Task: estimate the r2SCAN+rVV10 result for a free-standing (100) film of 6 cation layers cut from body-centred tetragonal (P42/mnm) GaN (indexed with a = 5.5 Å, b = 5.5 Å, c = 3.2 Å, (2×1) slab, each surface with 2 adsorbed HF per 35 Å²) (remark: not checked against measurements; sensitive to the arrangement of H).
Answer: size of the vacuum-level shift from one face to the other 0.00 eV and ionization energy shift with respect to the bare film (referenced to the bulk band edge, average of both faces) 2.15 eV

Task: estimate the PBE0-D3(BJ) result for the gas-phase reaction Lu(OiPr)3 → LuH(OiPr)2 + Me2CO (remark: not checked against measurements).
Answer: reaction enthalpy ΔHr at T = 298 K 217.2 kJ mol⁻¹ and ΔrS(298 K, 1 bar) 173 J/(mol K)

Task: estimate the r2SCAN+rVV10 result for a slab model of the orthorhombic Pca21 HfO2 (001) surface (free-standing, 6 cation layers) (polar axis c, 1×2 cell, with 2 × (OH⁻ added on the positive face and H⁺ added on the negative face), doped with 1 Al for Hf and 1 F for O per 52 Å² cell, dopants in the middle layers) (remark: not checked against measurements; sensitive to the arrangement of H; its sign can depend on which middle layer the dopants took).
Answer: change in vacuum-level offset upon doping (positive-polarization face minus negative-polarization face) 0.03 eV

Task: estimate the PBE0-D3(BJ)//ωB97X-D3(BJ) result for the gas-phase dissociative ionization e⁻ + SiCl2(OMe) → SiCl(OMe)⁺ + Cl + 2 e⁻ (remark: not checked against measurements).
Answer: Eth (thermochemical, 0 K) 11.83 eV

Q: What does PBE0-D3(BJ)//ωB97X-D3(BJ) give for I-atom loss on electron ionization of gaseous SnClI (products: SnCl⁺ + I + 2 e⁻) (remark: not checked against measurements)?
A: The Eth (thermochemical, 0 K) is 9.95 eV.

Task: estimate the r2SCAN+rVV10 result for (benzene)(1,3-cyclohexadiene)ruthenium adsorbed on 4H-SiC(0001), with one OH on each top Si atom (non-dissociative adsorption, θ = 1.02 nm⁻²) (remark: an idealized termination).
Answer: minimum nonbonded H(ads)···O(surf) distance 2.43 Å, largest change in Ru-C bond length on adsorption -0.027 Å and largest Δr(C–C) upon adsorption -0.012 Å

Task: estimate the rev-vdW-DF2 result for the reaction Ti(NH3)Cl2* → Ti(NH3)Cl* + Cl* on N/Ti-terminated TiN(100).
Answer: breaking Ti-Cl bond distance at the TS 3.35 Å, ν_imag of the transition state (magnitude, slab frozen) 49 cm-1, net atomic Bader charges summed over the adsorbate in the transition state -0.03 e and change in forward activation energy on including zero-point energy -0.02 eV

Task: estimate the harmonic transition-state theory on rev-vdW-DF2 result for the reaction Al(CH3CH(CH2)CH3)Cl2* → Al(CH3CH(CH2)CH3)Cl* + Cl* on Al-terminated RuAl(100) (remark: this method missed its lab check on barriers).
Answer: decadic logarithm of the forward rate coefficient in s⁻¹ at 200 °C 7.6, decadic logarithm of the forward rate coefficient in s⁻¹ at 300 °C 8.6, decadic logarithm of the forward rate coefficient in s⁻¹ at 400 °C 9.3, log10 of the site-normalized backward rate constant in s⁻¹ at unit coverages, 300 °C 12.0 and log10 of the reactive sticking coefficient at 300 °C 0.0

Task: estimate the B2GP-PLYP-D3(BJ)//ωB97X-D3(BJ) result for the gas-phase dissociation WO2(OiPr)2 → WO(OiPr)2 + O (remark: not checked against measurements).
Answer: ΔE_diss(0 K) 7.12 eV

Task: estimate the DFT-r2SCAN result for a Zn atom (bonded to 4 O; 4.00 Å from the defect) at interstitial H (charge -1; as H on metal; nearest metals In at 1.7 Å, Ga at 2.6 Å, Zn at 2.7 Å, Ga at 2.8 Å and Zn at 3.1 Å) in amorphous oxide with a metal composition of In:Ga:Zn = 2:1:3 (remark: such values missed their lab check; a learned potential made the glass; usually not the lowest form at this charge; includes a lasting rearrangement of the glass).
Answer: ⁶⁷Zn NMR quadrupolar coupling parameter C_Q 6.5 MHz and EFG asymmetry parameter η 0.88

Q: What does HSE06 ΔSCF give for a Si atom (bonded to 1 N at 1.80 Å and 3 Si at 2.35 to 2.47 Å; 1.3 Å into the Si from the interface) in a stack of Si(001) with an overlayer of Si3N4 (remark: atoms' shifts narrowly missed their lab check; one small model of the interface; the frozen core made Si's shifts 12% too large in test molecules)?
A: The Si 2p XPS peak shift towards higher binding energy from the average position inside the elemental silicon is 0.77 eV.

Q: What does DFT-r2SCAN give for an unsupported nanowire of diameter 1.06 nm with its axis along [100], made of metallic silver (Ag) (Fm-3m, No. 225) (21 atoms/cell, 300 K, I ∥ wire axis) (remark: not checked against measurements)?
A: The ballistic conductance is 9.89 G₀, the ballistic conductance per unit area is 0.866 ×10¹⁵ S/m², the ballistic conductance per unit area normalised by its bulk value is 1.01 and the electrical conductivity normalized to the bulk value for the same constant relaxation time is 0.795.